Simulation summary

Formula  Space group  Case  Functional  Surface energy [J/m²]
(010)-oriented P4Se5 surface  Pna21  -  r2SCAN+D4  0.16
Sc-Ti-Co compound ScTi2Co3  P4/mmm  (111) surface plane  r2SCAN  2.34